{"formula": "Pt solute at the (11-22)[1-100] symmetrical tilt grain boundary in hcp Ru", "case": "replacing the least crowded ruthenium atom, one solute atom for every 0.95 nm²", "xc": "r²SCAN", "remark": "this method missed its lab check", "E_seg relative to a substitutional site in bulk Ru (negative if bound) [eV]": -0.19}